HfZr₃O₈ (space group Amm2), -3% biaxial strain in the (001) plane; DFT (PBEsol); theoretical minimum vertical band gap: 4.370 eV
Sb₂Os₂O₇ (space group Fd3̄m); r2SCAN meta-GGA; theoretical minimum vertical band gap: 0.326 eV
IrNi₃GeSi₃ (space group Pm), +1.5% biaxial strain in the (001) plane; DFT (PBEsol); average volume per atom: 13 A^3/atom
MgZnSn₂O₆ (space group R3); DFT-LDA; hole effective mass (harmonic mean over directions): 1.987 m₀
Sr₃Ni₈Sn₄ (space group P6₃mc); DFT (PBE); net magnetic moment μ: 0.0 μB/atom
SrTi₂GeO₆ (space group P4/mmm), at 4 GPa; mBJ; theoretical minimum vertical band gap: 3.059 eV
alpha-GeTe (space group R3m); PET-OMAD-S (machine-learned potential); lowest q = 0 optical phonon frequency ν_opt (minus sign if imaginary): 71.79 cm-1
Ga₆PAs₂Sb₃ (space group Pm); DFT (PBE) (remark: doubtful: it includes the strain energy of another functional's geometry); E_f: -0.2 eV atom⁻¹
Ba2HfZrO6 (space group P4/mmm); r2SCAN meta-GGA; average volume per atom: 15 A^3/atom
GaAl3O6 (space group R3), +1.2% biaxial strain in the (0001) plane; r2SCAN meta-GGA; effective mass of electrons: 0.38 m₀
Pb₄Zr₂Sb₂O₁₃ (space group Imm2), at 9 GPa; r2SCAN meta-GGA; hole effective mass (harmonic mean over directions): 0.886 m₀
ZnFe2HfO6 (space group R3); PET-OMat-S (machine-learned potential) (remark: without LO-TO splitting); maximum zone-center phonon frequency (no LO-TO splitting): 655 cm-1